Simulation summary

amorphous InGaZnO4, In atom (bonded to 5 O; 2.91 Å from the defect) at interstitial H (charge -1; as a hydroxyl; nearest metals Zn at 2.4 Å, Ga at 2.6 Å, In at 2.6 Å, In at 2.9 Å and Zn at 3.2 Å) / r2SCAN (remark: not checked against measurements; a learned potential made the glass; it may ionize in a larger cell; metals trap two of the electrons, and in HSE06 such forms are almost never as stable as charge +1; includes a lasting rearrangement of the glass; without the cell's charged background, about 0.2 eV higher per unit of positive charge; with the core hole its sign may differ) / initial-state In 1s core-level binding energy shift relative to the In average in the defect-free film: -0.03 eV / defect-induced initial-state shift in the In 1s binding energy of the same atom: 0.38 eV